Compound; Space group; System; Method; Remark; net magnetization [Bohr magnetons per atom]; experimental value
Pb2CoWO6; C2/m, No. 12; -; PBEsol+SOC; -; 0.30; -
BiFeO3; R-3c, No. 167; -; rSCAN; -; 1.00; BiFeO3 (perovskite): saturation moment per atom = 0.01 μB (in a saturating field, 5 K, weak ferromagnetism of canted antiferromagnet, epitaxial film, SQUID magnetometry)
Co3Ni; Pmmn; -; DFT-r2SCAN; -; 1.49; -
Mn5Tl2Al; I4/mmm, No. 139; -; r2SCAN-L; not the ground state; 1.38; -
Pb2RuTaO6; P4/mmm, No. 123; at 15 GPa; TM; -; 0.10; -
Nb2FeNi9; P4/mmm, No. 123; -; DFT-r2SCAN; -; 0.40; -
epsilon-Fe3Ge; -; -1.2% uniaxial strain along [0001]; r2SCAN-L; -; 1.63; unstrained Fe3Ge (Ni3Sn type (D019), P63/mmc): saturation moment per atom = 1.65 μB (extrapolated to 0 K)
FePt6Hg; P4/mmm; -; DFT (LDA); -; 0.52; -